DFT results

| formula | space group | method | shear modulus [GPa] | Young's modulus [GPa] | Poisson ratio | density [g/cm³] | hydrostatic bulk modulus [GPa] | universal anisotropy index |
|---|---|---|---|---|---|---|---|---|
| tetragonal strontium chromium copper arsenide SrCrCuAs2 | I-4m2 | DFT (r2SCAN) | 25.8 | 68.0 | 0.32 | 5.71 | 61.0 | 0.51 |